## PbPd6Bi in Cmmm, Cmmm order
PBEsol results
enthalpy of formation: -0.3 eV per atom

## orthorhombic Co2 Cu3 Ni2 Pt1 in Fmmm
PET-OMat-S (machine-learned potential) results
remark: without LO-TO splitting
ω$_{max}$(Γ): 275 cm-1